Calculated properties

* a free-standing (001) film of 6 cation layers cut from polar orthorhombic (Pca21) ZrO2, polar axis c, 1×2 cell, with 2 × (OH⁻ added on the positive face and H⁺ added on the negative face), doped with 2 Al for Zr and 1 O vacancy per 53 Å² cell, dopants in the outermost cation layer at the polarization's negative face: PBEsol on r²SCAN+rVV10 geometries (remark: not checked against measurements; includes a lasting rearrangement of the host; sensitive to the arrangement of H) doping-induced change in the vacuum level difference (positive polar surface minus negative polar surface) -0.98 eV
* free-standing (001) slab of polar orthorhombic (Pca21) HfO2 with 6 cation layers, polar axis c, 1×2 cell, with 2 × (OH⁻ added on the positive face and H⁺ added on the negative face), doped with 2 Sc for Hf and 1 O vacancy per 52 Å² cell, dopants in the middle layers: r²SCAN+rVV10 (remark: not checked against measurements; sensitive to the arrangement of H; its sign can depend on which middle layer the dopants took) doping-induced change in the vacuum level difference (positive polar surface minus negative polar surface) -1.45 eV